Task: estimate the PBEsol result for PdAu₂(10-11) surface (R-3m) (8.6 Å thick).
Answer: work function 5.19 eV

Q: What does HSE06 give for CaRh₃Ge₂ (P6/mmm) (remark: doubtful)?
A: The density of states within about 0.4 eV of the Fermi level is 0.301 states/eV per atom.

Q: What does PBEsol give for a (11-20) film of SrHgO2 (about 12 Å thick)?
A: The electron affinity is 2.43 eV.

Task: estimate the PBEsol result for melilite-type Ba₂CuGe₂O₇(100) surface (12.7 Å thick).
Answer: electron affinity 4.06 eV

Q: What does SOGGA give for the (100) surface of Y3GeTe2 (Immm) (8.4 Å film)?
A: The work function is 3.39 eV.

Task: estimate the r2SCAN result for FePd₃(11-20) surface (R-3m) (8.2 Å thick).
Answer: density of states within about 0.2 eV of the Fermi level 0.739 states/eV per atom, spin polarisation near the Fermi level -52.37 % and largest spin moment on one atom 3.414 μB

Q: What does SOGGA11 give for Cu-site Cd (next to 3 Al, 3 Co, 1 Cu and 4 Hf) in Hf₂CoCu₃Al₂ (P3m1) (substitution level 1/12)?
A: The density of states within about 0.4 eV of the Fermi level is 0.501 states/eV per atom.

Q: What does PBEsol give for CuIn₅(100) surface (I4/mcm) (7.0 Å thick)?
A: The work function is 4.07 eV.

Task: estimate the r2SCAN+SOC result for Zr₄TaC₄(100) surface (I4/m) (14.5 Å thick) (remark: doubtful: it includes the strain energy of another functional's geometry).
Answer: surface energy 2.37 J/m2

Q: What does HSE06 give for a (11-20) surface slab of Sr₂BiI (~10 Å thick, indexed on the ordered crystal's axes, outermost Bi replaced by P)?
A: The calculated band gap is 1.62 eV.

Q: What does PBEsol give for Ba₂SnGe(010) surface (Amm2) (5.2 Å thick)?
A: The work function is 1.98 eV.

Q: What does PET-OMAD-S (machine-learned potential) give for Ru₅AuGa₆(001) surface (Immm) (19.1 Å thick)?
A: The surface energy is 1.77 J/m2.

Task: estimate the rVV10 result for an atomically thin sheet of TeAsCl (P6₃mc) (layer count 3) (remark: doubtful).
Answer: work function 7.32 eV

Q: What does r2SCAN+D3(BJ)-ATM give for Au4In3Sb (Pmm2)?
A: The density of states within about 0.4 eV of the Fermi level is 0.327 states/eV per atom.

Q: What does HSE12s give for the (101) surface of Rh5Zn (P4/mmm) (10.5 Å film)?
A: The density of states within about 0.2 eV of the Fermi level is 0.771 states/eV per atom.

Q: What does optB88-vdW give for a (10-10) surface slab of ZrAuIn (~12 Å thick, indexed on the ordered crystal's axes, outermost Au replaced by Ag)?
A: The density of states within about 0.2 eV of the Fermi level is 0.810 states/eV per atom.